First-principles data

## iridium in Fm-3m, No. 225, As substitutional
r2SCAN + defect scattering theory results
remark: spin-orbit coupling would change it
residual resistivity per atomic percent in the dilute limit: 4.78 μΩ cm per at.%

## surface reaction TiCl$_{3}$_ads → TiCl$_{2}$_ads + Cl_ads on TiN(100), N/Ti termination
harmonic transition-state theory on RPBE//rev-vdW-DF2 results
log10 k$_{f}$(200 °C) in s⁻¹: 2.7
log10 k$_{f}$(300 °C) in s⁻¹: 4.4
log10 k$_{f}$(400 °C) in s⁻¹: 5.6
log10 of the reverse rate constant in s⁻¹ at 300 °C, per site at unit coverages: 7.7

## reaction 6 Al(CH3CH(CH2)CH3)3(g) + Ru(CO)5(g) → RuAl6(s) + 9 CH3CH(CH3)CH3(g) + 9 CH3C(CH2)CH3(g) + 5 CO(g)
ωB97M-V with measured sublimation enthalpies and rev-vdW-DF2's formation energy of the solid results
remark: this method missed its lab check
enthalpy of reaction at 298 K: 0.32 eV

## low-density non-crystalline InGaZnO$_{4}$ (mass density 4.75 g/cm³), 7 non-hydroxyl O atoms (those within 4 Å of the defect) at interstitial H (charge +1; as a hydroxyl; nearest metals In at 2.6 Å, In at 2.7 Å, Zn at 3.0 Å, Zn at 3.6 Å and Zn at 3.8 Å)
r2SCAN results
remark: not checked against measurements; a learned potential made the glass; without the cell's charged background, about 0.2 eV higher per unit of positive charge
mean initial-state O 1s core-level shift (CLS) in binding energy vs. the same atoms without the defect: 0.26 eV

## carbon in Fd-3m, No. 227, pair made of a Ge substitutional and a B substitutional, charge +1, C3v symmetry, atom: the defect's B, with 3 C and 1 Ge as neighbours
HSE06 at r2SCAN's lattice results
ω$_{E}$ (stiffest axis, all other atoms clamped): 1034 cm⁻¹

## the aqueous cleavage of the Si-O bond of Si(CH3)2F-OSiH3 (a cluster model of a low-k organosilicate) by water, 3 further explicit waters, in pure water, associative path
DLPNO-CCSD(T)/CBS//B3LYP-D4 plus ωB97M-V/SMD solvation results
remark: this method missed its lab check; in ωB97M-V/SMD it lies below a neighboring minimum, so is no barrier from that side
Gibbs free energy of TS2 (Si–O bond cleavage with H transfer) relative to the separated reactants at 25 °C: 99.8 kJ mol⁻¹

## 4H-SiC in P63mc, vacancy of C next to a vacancy of C, 4H polytype, charge +1, spin 1/2, on the hexagonal site of C and the quasi-cubic site of C, about Cs symmetry, nucleus: Si with 3 C at 1.87 to 1.91 Å and 1 Si at 2.62 Å, with the most spin, mean of 2 alike
HSE06 results
remark: the isotropic part lacks core polarization
²⁹Si isotropic hyperfine coupling constant: -223 MHz
anisotropic ²⁹Si hyperfine constant b (A∥ = a + 2b): -30.7 MHz

## cleavage of oxygen from surface-bound MoOBr$_{2}$, with MoBr$_{2}$ and O both staying adsorbed, on tetragonal MoSi$_{2}$(112) terminated by silicon
rev-vdW-DF2 results
length of the breaking Mo-O bond in the transition state: 2.25 angstrom
imaginary frequency of the transition state (magnitude, rigid slab): 79 cm⁻¹
transition-state net Bader charge of the adsorbate: -1.93 e
ZPE(TS) − ZPE(reactant state): -0.02 eV

## O-deficient, La-doped monoclinic HfO$_{2}$ (P21/c), 12.5% of cation sites holding La and 3.12% of O sites empty for charge neutrality, in-plane cell vectors of the polar phase's (001) plane scaled by 0% biaxial strain, own orientation of lowest energy, one special quasi-random Hf$_{28}$La$_{4}$O$_{62}$ cell
r2SCAN+rVV10 results
ECN of La: 6.6
d$_{mean}$(La), bond length: 2.390 angstrom
ECN of Hf: 6.5
d$_{mean}$(Hf), bond length: 2.121 angstrom
ECN of O: 3.2
d$_{mean}$(O), bond length: 2.133 angstrom

## Cu (111), bare, (cyclopentadienyl)tris(dimethylamido)hafnium adsorbed on a full inhibitor layer of pyrrole (bound by pyrrole → C4H4N* + ½ H2; 4.0 per nm²), less one molecule per cell,, lateral cell area: 1.48 nm²
transition-state theory on optB88-vdW//r2SCAN+rVV10 results
remark: not checked against measurements; with estimated vibrations
Arrhenius activation energy E$_{a}$,des for desorption of the intact molecule, T = 250 °C: 1.19 eV
log10 k$_{des}$ (k$_{des}$ in s⁻¹) for desorption of the intact molecule at 150 °C: 4.9
log10 k$_{des}$ (k$_{des}$ in s⁻¹) for desorption of the intact molecule at 250 °C: 7.6
log10 k$_{des}$ (k$_{des}$ in s⁻¹) for desorption of the intact molecule at 350 °C: 9.5

## isolated system of one neutral krypton atom and one neutral osmium atom, lowest-energy state found, zero impact parameter, as a function of c.m. collision energy
scalar-relativistic MP2 results
remark: not checked against measurements; lacks spin-orbit coupling, which matters here; less sure, as one determinant describes the pair poorly
closest-approach distance at 3 eV: 2.052 angstrom

## the gas-phase reaction SiCl3(OH) → SiCl3 + OH
CCSD(T)//PBE0-D3(BJ) results
remark: not checked against measurements
DH_298 (bond dissociation enthalpy): 541.7 kJ mol⁻¹